Simulation summary

compound  case  theory  remark  log10 of the W(110)/SnO2 uptake rate ratio at 150 °C  log10 of the W(110)/SnO2 uptake rate ratio at 250 °C  log10 of the W(110)/SnO2 uptake rate ratio at 350 °C
bare W(110) versus hydroxylated rutile SnO2(110), with 4.7 terminal OH and 4.7 bridging OH per nm²  initial uptake of tetrakis(dimethylamido)hafnium with no inhibitor, precursor gas at 10 Pa  transition-state theory on rev-vdW-DF2//r2SCAN+rVV10 (no better than guessing on published processes)  this method missed its lab check on sticking probabilities; first steps on ideal surfaces, not a film's selectivity; this approach missed its lab check on selectivity; uptake on SnO2 may be too high; uptake on W(110) may be too high  0.0  0.0  0.0